Simulation summary

orthorhombic PdV₄ [Fmmm] by DFT-r2SCAN => ΔE_f -0.1 eV per atom